Simulation summary

[PBEsol on HSE06 geometries] wurtzite GaN (space group P63mc), Cd on Ga's site, charge 0, spin 1/2, about Cs symmetry, nucleus: Ga with 4 N at 1.92 to 1.96 Å, 5.17 Å from the atom with the most spin, mean of 2 alike (remark: the isotropic part lacks core polarization): gallium-69 contact hyperfine constant = -11.6 MHz, b(⁶⁹Ga) (axial hf term, A∥ = a + 2b) = 2.56 MHz
[LAK ΔSCF on r2SCAN geometries] amorphous Al2O3 between Mo(110) electrodes, Al atom (bonded to 3 O at 1.81 to 1.83 Å and 1 Mo at 2.70 Å; 2.3 Å into the amorphous Al2O3 from the electrode's outer plane) in a stack (remark: atoms' shifts narrowly missed their lab check; one small model of the interface; the stack has a lower, rebuilt form; the oxide's binding energies are probably too high): Al 2p core-electron binding energy (CEBE) from the Fermi level, with one-line calibration to experiment = 73.91 eV
[r2SCAN-D4 on a saddle from the learned potential OrbMol-v2] gas-phase oxygen transfer Rh(hfac)(CO)2 + N2O → RhO(hfac)(CO)2 + N2, hfac: hexafluoroacetylacetonate (remark: not checked against measurements; DFT didn't confirm this saddle; a far lower saddle may exist): E_el(TS) − ΣE_el(isolated reactants) for the singlet path = 181.7 kJ/mol
[ωB97M-V/SMD//B3LYP-D4] second transition state in the aqueous cleavage of the Si-Si bond of SiF3-SiH2BH3⁻ (a cluster model of boron-doped silicon) by F⁻, 3 further explicit waters, etchant at 1 mol/L, associative path; at this point: Si-O forms, Si-Si breaks and H transfer (remark: continuum solvation is poor at so high a charge): Wiberg bond order between the central Si and the leaving Si = 0.41, IAO-derived charge of the silicon center = 1.85 e, IAO atomic charge on the departing Si atom = 0.15 e, Wiberg index of the developing Si···O bond = 0.43
[rev-vdW-DF2] reaction Ir(hfac)(CO)2* + O* → Ir(hfac)(CO)* + CO2* on Ir(211), hfac: hexafluoroacetylacetonate (remark: this method puts whole depositions too far uphill): ΔE_rxn (species adsorbed separately) = 0.50 eV
[HSE06] amorphous HfO2 on amorphous InGa3Zn2O8, O atom (bonded to 3 Hf at 2.09 to 2.34 Å and 1 In at 2.38 Å; 2.5 Å from the defect's centre; 0.5 Å into the amorphous HfO2 from the interface) at an O vacancy (charge +2; 2.0 Å into the amorphous HfO2 from the interface) in a stack (remark: one small model of the interface): net charge on O from ground-state IAO population analysis = -0.81 e
[ωB97X-D3(BJ)] SiBr4 + GeH4 → SiHBr3 + GeH3Br ligand-exchange transition state in the gas phase, singlet pathway: length of the breaking Si–Br bond = 2.35 angstrom, Mayer bond order of the scissile silicon–bromine bond = 0.85, length of the breaking Ge–H bond = 1.78 angstrom, Mayer bond order of the scissile germanium–hydrogen bond = 0.38, Si-H distance (forming bond) = 1.59 angstrom, Mayer's bond order for the nascent silicon-hydrogen bond = 0.55
[HSE06 on r2SCAN+rVV10 geometries] ZrO2:Ti (Pca2₁, Ti on 12.5% of cation sites), (001) film, equibiaxial strain -2%, one SQS realization (Zr28Ti4O64), lowest unconstrained path found for polarization switching in 32 f.u. (remark: not checked against measurements; the path passes a structure below both polar states): activation barrier for ferroelectric switching = 24.7 meV per formula unit
[r²SCAN] Ge, F_i-Si_Ge associate, at the measured lattice, charge +1, C1 symmetry, local vibrational mode: the 3rd highest of 4, an asymmetric Ge-Si-Ge stretch: isotopic shift Δν in the harmonic approximation (³⁰Si relative to ²⁸Si at the Si atom of the defect) = -11.0 cm-1
[harmonic transition-state theory on rev-vdW-DF2] CH3CH(CH3)OH* → CH3CH(CH3)O* + H* on Rh(111) precovered with 3.0 PF3/nm², in-plane cell area 1.01 nm² (remark: this method missed its lab check on clean surfaces' barriers; any barrier to entering the layer is left out; may be too fast, as any rise to the separated fragments isn't counted): log10(s_r) at 300 °C, with s_r the reactive sticking coefficient without blocking by the layer = -1.6
[r2SCAN+rVV10] a shorted capacitor of tetragonal (P4mm) PbZr0.5Ti0.5O3 (001) between Rh-ended RhAl(001) electrodes, 16 cation planes thick, ending in (Zr,Ti)O2 below and PbO above, ordered alloy, CsCl-type RhAl strained to fit the film, abrupt single-domain model, polarized toward the top interface, at the interface that the polarization points toward (remark: not checked against measurements; the electrode is strained by up to 5.2%): N_contacts/A for Pb(film)–Rh(electrode) = 6.3 per nm², shortest distance from a film lead atom to an electrode rhodium atom = 2.62 angstrom, mean contact distance d(Pb_film–Rh_electrode) = 2.62 angstrom
[RPBE on rescaled r2SCAN geometries] PtAl (space group P213, cubic), substrate-free layer, 0.73 nm thick, parallel to the (100) plane, film of 6 atomic layers, two mixed Al/Pt surfaces cut 0.92 Å above the underlying Al/Pt layer, top surface covered with an ordered hydrogen adlayer of 4.2 atoms nm⁻²: density of states at the Fermi energy per conductor atom = 0.340 states/(eV atom)
[rev-vdW-DF2//r2SCAN+rVV10] initially bare Ta(110), after adsorbing 1.1 O per nm², removal of one surface atom as Ta(g), 0.92 nm² cell (remark: not checked against measurements; an upper bound): minimum removal energy over the sites sampled, any ligands coming from the surface = 9.27 eV
[LAK on r2SCAN geometries] amorphous In-Zn oxide (In:Zn = 1:5), Zn atom (with a share of the trapped electrons; neighbours O at 1.93, 2.00 and 2.05 Å; nearest metal Zn at 2.59 Å; 1.72 Å from the defect) at an O vacancy (charge 0; the missing O was bonded to 1 In and 3 Zn; nearest metals Zn at 1.7 Å, Zn at 1.7 Å, Zn at 1.7 Å, In at 2.5 Å and In at 3.4 Å) (remark: such values missed their lab check; a learned potential made the glass): ⁶⁷Zn quadrupolar coupling constant C_Q = 16.9 MHz, EFG asymmetry parameter η = 0.64
[PBEsol on HSE06 geometries] A-type La2O3, point defect Y_La, charge +1, spin 1/2, about C1 symmetry, nucleus: La with 7 O at 2.32 to 2.78 Å, 2.78 Å from the atom with the most spin: atomic spin population (Voronoi partitioning) = -0.004 electrons
[r²SCAN] BAs (F-43m) with C on 3.12% of the B sites (1.1×10²¹ cm⁻³), periodic array of neutral dopants, at the undoped r2SCAN lattice, no spin-orbit coupling (remark: not checked against measurements; one dopant per cell can't show mixed charge states): number of delocalised electrons contributed per dopant = 1